Calculated properties

| Crystal | Symmetry | Case | Method | Remark | Calculated electronic band gap [eV] |
|---|---|---|---|---|---|
| orthorhombic K₂SiAsP | Ima2, #46 | -2.4% uniaxial strain along [001] | DFT (r2SCAN) | - | 1.45 |
| tetragonal CS₂ (carbon disulfide) | P4₂/mnm, #136 | - | HSE06+D3 | - | 4.07 |
| SnMoS₄ | - | isolated sheet | HSE12s | doubtful: the gap is so narrow that the bands may be crossed or inverted | 0.12 |
| AlTe | C2/m | - | DFT (r2SCAN) | - | 1.79 |
| monoclinic C₆H₄FNO | P2₁, #4 | - | HSE06+D3 | - | 2.59 |
| trigonal Hf₄ZrS₆Se₄ | P3m1, #156 | at 2 GPa | HSE06+D3 | - | 1.13 |
| tetragonal La₂Ir₃CuZn₄ | P-4m2, #115 | on the lattice of La2Ir3CuAl4 | DFT (r2SCAN) | - | 0.00 |
| triclinic C₃H₅N₉ | P-1, #2 | - | evGW0@r²SCAN | - | 6.79 |
| tetragonal Ta₃Ni₄ | I4/mmm, #139 | -2% uniaxial strain along [100] | PBEsol+DMFT | - | 0.00 |
| monoclinic K₂AcBiS₄ | P2/m, #10 | on the lattice of K2AcBiSe4 | B3LYP | - | 2.85 |
| Hf3NbAl12 | Im-3m | - | hybrid DFT (HSE06) | - | 0.00 |
| tetragonal Nb₂Co₃Al₃ | P4mm, #99 | +2.25% uniaxial strain along [110], other dimensions held | DFT (PBEsol) | - | 0.00 |